Calculations on CrWCl6 [R3, rhombohedral] with r²SCAN+U yield a magnetic moment per atom of 0.50 μB per atom.
Calculations on CsBaInThTe5 [Cmc2_1, orthorhombic] with r²SCAN+rVV10 yield a G of 11 GPa and an E of 27.8 GPa.
Calculations on AgAu2I3 [Cmc21] with r²SCAN+rVV10 yield a bulk modulus B of 12 GPa.
Calculations on AlCrSbO6 [C2/m, monoclinic] with r²SCAN+U yield a mass per unit volume of 5.46 g/cm³, a formation energy ΔE_cp relative to the most competing phases of 25 meV per atom and a DOS at the Fermi level of 0.17 per eV per atom.
Calculations on Fe4B6O13 [P6_3mc, hexagonal] with r²SCAN+U (remark: the magnetic order is undecided) yield a magnetic moment per atom of 0.35 μB per atom.
With r²SCAN+U, we obtain for LiCaCoF6 [C2/c] a mean atomic volume of 12.2 Å3/atom.
Calculations on Ba3InS4Cl [I4/mcm, tetragonal] with r²SCAN+rVV10 yield a mass per unit volume of 4.57 g/cm³, a formation energy ΔE_cp relative to the most competing phases of -22 meV per atom and an E_coh of 4.69 eV atom⁻¹.
Calculations on LiFeSiO4 [Pc] with r²SCAN+U+rVV10 yield a calculated band gap E_g of 3.32 eV.